Calculated properties

ordered Ba₀.₅Sr₀.₅O in R3̄m, Naᵢ defect by a hydrogen-like model (on r²SCAN's band mass) (remark: a hydrogen-like estimate) => defect's donor level, below the conduction-band bottom 0.01 eV, defect's deepest level, from the nearer band edge 0.01 eV
Bi₂Te₃ in C2/m, Naᵢ defect by a hydrogen-like model (on r²SCAN+rVV10's band mass) (remark: a hydrogen-like estimate) => defect's donor level, below the conduction-band bottom 0.00 eV, defect's deepest level, from the nearer band edge 0.00 eV
Ta₂Ca₃O₈ in I4₁/a, Znᵢ defect by r²SCAN, against HSE06's band edges => defect's donor level, below the conduction-band bottom 1.76 eV, defect's deepest level, from the nearer band edge 1.76 eV
Ga₇Te₁₀ in R32, P_{Te} defect by r²SCAN+rVV10, against HSE06's band edges => defect's donor level, below the conduction-band bottom 1.24 eV, defect's acceptor level, above the valence-band top 0.34 eV, defect's deepest level, from the nearer band edge 0.34 eV